Simulation summary

Within r²SCAN, ZrIrIn [P-62m] is found to have a calculated density of 11.68 g/cm³, an energy relative to competing phases of 4 meV per atom, a cohesion energy of 5.80 eV atom⁻¹ and a density of states at the Fermi level of 0.29 per eV per atom.
Al<sub>3</sub>Ti<sub>2</sub>SbSiO<sub>13</sub> [P3] was studied in r²SCAN, where its calculated density equals 3.94 g/cm³ and its cohesion energy equals 6.12 eV atom⁻¹.
tungsten(II) oxide (WO) [Cccm] was studied in r2SCAN+U, where its calculated density equals 11.54 g/cm³, its energy relative to competing phases equals 709 meV per atom and its density of states at the Fermi level equals 0.06 per eV per atom.
Ta<sub>5</sub>W<sub>4</sub>B<sub>2</sub> [Cmmm] was studied in r²SCAN, where its calculated density equals 17.05 g/cm³, its energy relative to competing phases equals 26 meV per atom, its cohesion energy equals 8.02 eV atom⁻¹ and its density of states at the Fermi level equals 0.43 per eV per atom.
nickel(II) metavanadate (NiV<sub>2</sub>O<sub>6</sub>) [P2<sub>1</sub>/c] was studied in r2SCAN+U, where its calculated density equals 4.65 g/cm³ and its energy relative to competing phases equals 29 meV per atom.
Within r2SCAN+rVV10, ordered CdTe<sub>0.875</sub>Se<sub>0.125</sub> [F-43m] is found to have a calculated density of 5.75 g/cm³, an energy relative to competing phases of 7 meV per atom and a cohesion energy of 2.46 eV atom⁻¹.
Al<sub>8</sub>SiSb<sub>6</sub>Te [F-43m] was studied in r²SCAN, where its calculated density equals 3.99 g/cm³ and its cohesion energy equals 3.42 eV atom⁻¹.
Cu3Se4 [P-3m1] was studied in r2SCAN+rVV10, where its calculated density equals 6.01 g/cm³, its energy relative to competing phases equals 102 meV per atom, its cohesion energy equals 3.38 eV atom⁻¹ and its density of states at the Fermi level equals 0.45 per eV per atom.
In experiments on CuFeS2 (I-42d), the density is 4.2 g/cm³. chalcopyrite copper iron disulfide was studied in r²SCAN, where its calculated density equals 4.23 g/cm³, its energy relative to competing phases equals -39 meV per atom and its cohesion energy equals 4.16 eV atom⁻¹.
K<sub>2</sub>LiVO<sub>4</sub> [P2<sub>1</sub>2<sub>1</sub>2<sub>1</sub>] was studied in GGA-PBEsol, where its calculated density equals 2.61 g/cm³.
Within r²SCAN, Ru2Al4Si [Pnma] is found to have a calculated density of 5.26 g/cm³, an energy relative to competing phases of 106 meV per atom, a cohesion energy of 5.07 eV atom⁻¹ and a density of states at the Fermi level of 0.33 per eV per atom.
Within r2SCAN+rVV10, SnSbSe<sub>3</sub> [P2<sub>1</sub>/m] is found to have a calculated density of 5.93 g/cm³, an energy relative to competing phases of 45 meV per atom, a cohesion energy of 3.20 eV atom⁻¹ and a density of states at the Fermi level of 0.47 per eV per atom.